Calculated properties

Compound	Symmetry	System	Method	Remark	Electron effective mass [electron masses]
rhombohedral AlScYLaO6	R3	under uniaxial strain of -1.5% in the [11-20] direction, other dimensions fixed	r²SCAN	doubtful	3.33
Pb3WO6	Fm-3m	at 3 GPa	r²SCAN	-	0.39